| formula | case | theory | result |
|---|---|---|---|
| gaseous Li(thd) | thd: 2,2,6,6-tetramethyl-3,5-heptanedionato | PBE0-D3(BJ) | total dipole moment 1.67 D; highest occupied molecular orbital eigenvalue, ε_HOMO -6.14 eV; computed HOMO-LUMO separation 5.48 eV; E_ZPE 744.4 kJ mol⁻¹; S⦵(298 K) 506 J/(mol K); harmonic frequency of the strongest IR band 1499 1/cm |
| gaseous WF2Cl2 | name: dichlorodifluorotungsten | ωB97M-V without VV10//ωB97X-D3(BJ) | permanent electric dipole moment 0.43 D |
| an isolated pair of neutral Br and Sb atoms | lowest electronic state found, positive if the Sb end is positive | scalar-relativistic r2SCAN | electric dipole moment at an internuclear distance of 1.3 Å -2.60 D; electric dipole moment at an internuclear distance of 1.4 Å -2.59 D; electric dipole moment at an internuclear distance of 1.5 Å -2.47 D; electric dipole moment at an internuclear distance of 1.6 Å -2.26 D; electric dipole moment at an internuclear distance of 1.8 Å -1.61 D; electric dipole moment at an internuclear distance of 2 Å -0.75 D |
| Y–Au pair (neutral atoms, isolated) | lowest state identified, negative values mean the gold end is negative | scalar-relativistic r2SCAN | electric dipole moment at an internuclear distance of 1.4 Å -7.24 D; electric dipole moment at an internuclear distance of 1.5 Å -2.32 D; electric dipole moment at an internuclear distance of 1.6 Å -2.64 D; electric dipole moment at an internuclear distance of 1.8 Å 0.88 D; electric dipole moment at an internuclear distance of 2 Å 0.33 D; electric dipole moment at an internuclear distance of 2.2 Å -0.35 D |
| gaseous TiCpH | name: (cyclopentadienyl)hydridotitanium | ωB97M-V without VV10//ωB97X-D3(BJ) | permanent electric dipole moment 2.55 D |
| gaseous WO2(OEt)2 | name: diethoxodioxotungsten | ωB97M-V without VV10//ωB97X-D3(BJ) | permanent electric dipole moment 2.76 D |
| an isolated pair of neutral Sc and Pd atoms | lowest electronic state found, positive if the Pd end is positive | scalar-relativistic r2SCAN | electric dipole moment at an internuclear distance of 0.6 Å -3.88 D; electric dipole moment at an internuclear distance of 0.7 Å -2.44 D; electric dipole moment at an internuclear distance of 0.8 Å -2.49 D; electric dipole moment at an internuclear distance of 0.9 Å -3.15 D; electric dipole moment at an internuclear distance of 1 Å -3.86 D; electric dipole moment at an internuclear distance of 1.1 Å -4.31 D |
| gaseous Hf(OSiH3)(CH3)Cp2 | - | ωB97X-D3(BJ) | magnitude of the dipole moment 2.39 D |
| Kr–Tc pair (neutral atoms, isolated) | lowest state identified, negative values mean the technetium end is negative | scalar-relativistic r2SCAN | electric dipole moment at an internuclear distance of 0.3 Å -1.87 D; electric dipole moment at an internuclear distance of 0.35 Å -2.31 D; electric dipole moment at an internuclear distance of 0.4 Å 4.48 D; electric dipole moment at an internuclear distance of 0.45 Å -0.17 D; electric dipole moment at an internuclear distance of 0.5 Å -0.54 D; electric dipole moment at an internuclear distance of 0.6 Å -1.53 D |
| gaseous HfF(NMe2) | name: (dimethylamido)fluorohafnium | ωB97M-V without VV10//ωB97X-D3(BJ) | permanent electric dipole moment 3.12 D |
| gaseous butyrolactone | name: γ-butyrolactone | ωB97M-V without VV10//ωB97X-D3(BJ) | permanent electric dipole moment 4.74 D; orientationally averaged static electronic polarizability 7.82 Å^3 |
| an isolated pair of neutral Li and Xe atoms | lowest electronic state found, positive if the Xe end is positive | scalar-relativistic r2SCAN | electric dipole moment at an internuclear distance of 2.4 Å 4.22 D; electric dipole moment at an internuclear distance of 2.6 Å 3.82 D; electric dipole moment at an internuclear distance of 2.8 Å 3.29 D; electric dipole moment at an internuclear distance of 3 Å 2.72 D; electric dipole moment at an internuclear distance of 3.25 Å 2.00 D; electric dipole moment at an internuclear distance of 3.5 Å 1.36 D |